Computed values

formula; space group; system; method; remark; result
Al6BiSbTe4; P4/mmm; 1 + 1 superlattice; r2SCAN; -; "ρ_calc 5.599 g cm⁻³; ⟨dNN⟩ 2.888 Å; cell parameter a 4.113 Å; lattice parameter c 17.59 Å; mean interatomic distance between bismuth and its 6 nearest neighbouring atoms 2.911 Å; mean interatomic distance between antimony and its 6 nearest neighbouring atoms 2.880 Å"
PdTeSe; P3m1; 1 + 1 superlattice; LDA; -; density of states N(E) averaged over approximately EF ± 0.4 eV 0.436 states/eV per atom
intermetallic Ta2WFe; P4/mmm; -; HSE06; -; net magnetic moment μ 0.28 Bohr magnetons per atom
Mg2SnGeO6; C2/m; 1 + 1 superlattice; rigid-ion Morse (force field); -; V/N 10.2 Å³/atom
Ir2SiGeP2; Pm; 2 + 2 superlattice; PET-OMAD-S (machine-learned potential); -; formation energy from the elements -0.60 eV/atom
KNaCd2Bi2; P-3m1; -; r2SCAN; -; "ρ_calc 6.189 g cm⁻³; ⟨dNN⟩ 3.121 Å; cell parameter a 4.962 Å; lattice parameter c 8.869 Å; mean interatomic distance between bismuth and its 3 nearest neighbouring atoms 2.967 Å"
barium magnesium bismuth hydride (BaMgBiH); P4/nmm; -; HSE06; -; "cell parameter a 4.710 Å; lattice parameter c 9.555 Å; ρ_calc 5.823 g cm⁻³; ⟨dNN⟩ 2.823 Å; mean interatomic distance between bismuth and its 4 nearest neighbouring atoms 2.959 Å"
Zr2Sn2S4Se3Te; P3m1; 2 + 2 superlattice; r2SCAN+D3(BJ); -; calculated VBM–CBM gap 0.00 eV
intermetallic NbVCr4; F-43m; 1 + 1 superlattice; revTPSS; -; calculated VBM–CBM gap 0.00 eV
CdSiAsP; P-4; 2 + 2 superlattice; HSE06; -; "ρ_calc 4.541 g cm⁻³; ⟨dNN⟩ 2.374 Å; cell parameter a 5.802 Å; lattice parameter c 10.71 Å; mean interatomic distance between phosphorus and its 4 nearest neighbouring atoms 2.427 Å; mean interatomic distance between arsenic and its 4 nearest neighbouring atoms 2.490 Å"
intermetallic HfTiCu3; P4mm; 1 + 1 superlattice; PBEsol; -; V/N 14.4 Å³/atom
barium lead phosphide (Ba4PbP); P4/mmm; -; WC; doubtful: it includes the strain energy of another functional's geometry; formation energy from the elements -0.66 eV/atom
Pb2CdHgS3Se; R3m; 2 + 2 superlattice; r2SCAN; -; formation energy from the elements -0.51 eV/atom
Ti2ON; P-62m; 1 + 1 superlattice; r2SCAN; -; V/N 10.4 Å³/atom
IrFe2Co2Ni; P21; 2 + 2 superlattice; r2SCAN; -; calculated VBM–CBM gap 0.00 eV
Zn2SnGeAs4; Pc; 2 + 2 superlattice; HSE06; doubtful: a label or description may not fit the structure that was computed; "mean interatomic distance between tin and its 4 nearest neighbouring atoms 2.593 Å; mean interatomic distance between germanium and its 4 nearest neighbouring atoms 2.464 Å"